Calculated properties

With DFT-r2SCAN, we obtain for TiRuTe (F-43m) a density of 8.070 g/cm³, a mean distance to the nearest neighbour of 2.644 Å, a lattice constant a of 6.106 Å and a mean distance from the Ru site to its 8 nearest neighbours of 2.644 Å. With DFT-r2SCAN, we obtain for Au2ZnSnS4 (I-42m) a density of 6.488 g/cm³, a mean distance to the nearest neighbour of 2.405 Å, a lattice constant a of 5.536 Å and a mean distance from the Au site to its 4 nearest neighbours of 2.501 Å.